ZrTc2Sn (Fm-3m) by GGA-PBEsol => logarithmic average phonon frequency ω_log 14.7 meV, clean-limit London penetration depth 50 nm, ξ0 (clean limit) 163 nm, spread of SC gap Δ(k) over the FS 63 %, electron–phonon coupling constant times mean square phonon energy 158 meV²
YPtP (P-6m2) by GGA-PBEsol => logarithmic average phonon frequency ω_log 13.3 meV, clean-limit London penetration depth 56 nm, ξ0 (clean limit) 870 nm, electron–phonon coupling constant times mean square phonon energy 160 meV²
CaYSn6 (Fm-3m) by GGA-PBEsol => logarithmic average phonon frequency ω_log 9.3 meV, clean-limit London penetration depth 38 nm, ξ0 (clean limit) 248 nm, spread of SC gap Δ(k) over the FS 28 %, electron–phonon coupling constant times mean square phonon energy 88 meV²
alpha-ThSi2-type LaSi2 (I41/amd) by GGA-PBEsol => logarithmic average phonon frequency ω_log 19.6 meV, clean-limit London penetration depth 46 nm, ξ0 (clean limit) 260 nm, spread of SC gap Δ(k) over the FS 20 %, electron–phonon coupling constant times mean square phonon energy 392 meV²
Sc3Zr2S4 (P-3m1) by GGA-PBEsol => logarithmic average phonon frequency ω_log 18.8 meV, clean-limit London penetration depth 58 nm, ξ0 (clean limit) 143 nm, spread of SC gap Δ(k) over the FS 69 %, electron–phonon coupling constant times mean square phonon energy 298 meV²
Ti2TaN (R-3m) by GGA-PBEsol => logarithmic average phonon frequency ω_log 16.3 meV, clean-limit London penetration depth 56 nm, ξ0 (clean limit) 321 nm, spread of SC gap Δ(k) over the FS 56 %, electron–phonon coupling constant times mean square phonon energy 406 meV²
ScBeSi (P63/mmc) by GGA-PBEsol => logarithmic average phonon frequency ω_log 30.9 meV, clean-limit London penetration depth 48 nm, ξ0 (clean limit) 3114 nm, electron–phonon coupling constant times mean square phonon energy 505 meV²
Ra5Ba (Cmmm) by GGA-PBEsol => logarithmic average phonon frequency ω_log 3.8 meV, electron–phonon coupling constant times mean square phonon energy 6 meV²